First-principles data

monoclinic Zr3Sn2Se8 (C2/m, #12), F_Se center, Wyckoff 4i, at 0.38 0 0.56 in direct coordinates | HSE06 hybrid DFT | (0/1+) level relative to the valence band maximum: 0.90 eV | (0/1+) level's depth below the conduction band minimum: 0.00 eV